Calculated properties

Within LAK on r2SCAN geometries, an O atom (bonded to 1 In and 2 Ga; 3.69 Å from the defect) at an O vacancy holding one H (charge +1; as H on metal; the missing O was bonded to 2 In and 1 Ga; nearest metals Ga at 1.9 Å, In at 2.3 Å, In at 2.6 Å, In at 3.2 Å and In at 3.4 Å) in amorphous In-Ga mixed oxide with a molar In-to-Ga ratio of 2:1 (remark: such values missed their lab check; a learned potential made the glass) is found to have a quadrupole coupling C_Q of ¹⁷O of -3.64 MHz.
Within LAK on r2SCAN geometries, an O atom (bonded to 3 In; 3.80 Å from the defect) at interstitial H (charge +1; as a hydroxyl; nearest metals In at 2.6 Å, In at 2.7 Å, In at 2.8 Å, In at 2.9 Å and In at 3.0 Å) in amorphous In-Zn mixed oxide with a molar In-to-Zn ratio of 5:1 (remark: such values missed their lab check; a learned potential made the glass) is found to have a quadrupole coupling C_Q of ¹⁷O of 4.22 MHz.
An O atom (bonded to 2 In and 1 Ga; 3.26 Å from the defect) at an O vacancy (charge +2; the missing O was bonded to 2 In and 2 Ga; nearest metals Ga at 2.2 Å, In at 2.4 Å, In at 2.5 Å, Ga at 3.0 Å and Ga at 3.3 Å) in amorphous InGaZnO_x (In/Ga/Zn molar ratio 2/3/1) was studied in LAK on r2SCAN geometries (remark: such values missed their lab check; a learned potential made the glass), where its quadrupole coupling C_Q of ¹⁷O equals 4.49 MHz.
Within LAK on r2SCAN geometries, an O atom (bonded to 2 In and 1 Zn; 3.07 Å from the defect) at interstitial H (charge -1; as a hydroxyl; nearest metals Zn at 2.4 Å, Zn at 2.5 Å, In at 2.7 Å, In at 2.8 Å and In at 3.0 Å) in amorphous In-Zn oxide (In:Zn = 2:1) (remark: such values missed their lab check; a learned potential made the glass; metals trap two of the electrons, and in HSE06 such forms are almost never as stable as charge +1; includes a lasting rearrangement of the glass; the sign means little, as η is near 1) is found to have a quadrupole coupling C_Q of ¹⁷O of 2.64 MHz.
Within HSE06 on r2SCAN geometries, an O atom (bonded to 3 Ga; 3.89 Å from the defect) at interstitial H (charge -1; as H on metal; nearest metals Ga at 1.6 Å, Ga at 2.9 Å, In at 3.4 Å, In at 3.4 Å and Ga at 3.5 Å) in amorphous In-Ga mixed oxide with a molar In-to-Ga ratio of 1:5 (remark: such values missed their lab check; a learned potential made the glass; usually not the lowest form at this charge) is found to have a quadrupole coupling C_Q of ¹⁷O of 5.48 MHz.
An O atom (bonded to 3 Ga; 2.78 Å from the defect) at an O vacancy with one H 2.2 Å away (charge -1; as H on metal; the missing O was bonded to 2 Ga and 1 Zn; the metals nearest to the vacant site are Ga at 1.6 Å, Ga at 1.7 Å, Zn at 2.4 Å, Ga at 3.0 Å and Ga at 3.1 Å) in amorphous Ga-Zn mixed oxide with a molar Ga-to-Zn ratio of 5:1 was studied in LAK on r2SCAN geometries (remark: such values missed their lab check; a learned potential made the glass; metals trap two of the electrons), where its quadrupole coupling C_Q of ¹⁷O equals 5.65 MHz.
An O atom (bonded to 2 In and 1 Ga; 3.58 Å from the defect) at interstitial H (charge -1; as a hydroxyl; nearest metals Ga at 2.4 Å, Ga at 2.6 Å, In at 2.6 Å, Ga at 2.7 Å and In at 3.0 Å) in amorphous In-Ga mixed oxide with a molar In-to-Ga ratio of 1:2 was studied in LAK on r2SCAN geometries (remark: such values missed their lab check; a learned potential made the glass; metals trap two of the electrons, and in HSE06 such forms are almost never as stable as charge +1), where its quadrupole coupling C_Q of ¹⁷O equals 2.59 MHz.
Within LAK on r2SCAN geometries, an O atom (bonded to 2 Ga and 1 Zn; 2.67 Å from the defect) at interstitial H (charge +1; as a hydroxyl; nearest metals Ga at 2.4 Å, Ga at 2.5 Å, Zn at 2.8 Å, Zn at 2.8 Å and Ga at 3.0 Å) in amorphous Ga-Zn mixed oxide with a molar Ga-to-Zn ratio of 1:1 (remark: such values missed their lab check; a learned potential made the glass) is found to have a quadrupole coupling C_Q of ¹⁷O of 4.76 MHz.
Within LAK on r2SCAN geometries, an O atom (bonded to 2 In and 2 Ga; 3.59 Å from the defect) at interstitial H (charge +1; as a hydroxyl; nearest metals Ga at 2.5 Å, In at 2.7 Å, Zn at 2.8 Å, Ga at 3.1 Å and In at 3.1 Å) in amorphous InGaZnO_x (In/Ga/Zn molar ratio 3/2/1) (remark: such values missed their lab check; a learned potential made the glass; includes a lasting rearrangement of the glass) is found to have a quadrupole coupling C_Q of ¹⁷O of 3.30 MHz.